Simulation summary

Q: What does TASK give for an O vacancy near the interface of amorphous HfO2 on amorphous InGaZnO4 (6.3 Å into the amorphous InGaZnO4 from interface 1, at a site bonded to 2 Ga + 1 In) (remark: one site in one model; a metastable level in HSE06; the glass itself may hold the carrier; includes a wider rearrangement of the stack; not converged with the cell's size; the same calculation in HSE06 missed its lab check)?
A: The (+1/0) charge transition level above the VBM of amorphous InGaZnO$_{4}$ is 0.93 eV.